Calculated properties

Calculations on the reaction La-O + HBr → La-Br + H-O of one molecule with one La-O bond in amorphous LaAlO3 (at one 2.43 Å bond picked as typical, with the attacked La bonded to 8 O, and the leaving O to 4 La at angles of 103°, 105° and 110° to the bond, before the molecule comes) with r2SCAN+rVV10 (remark: a learned potential made the glass) yield a QTAIM charge of the attacked La center of 2.14 e and a QTAIM charge of the leaving O atom of -1.35 e.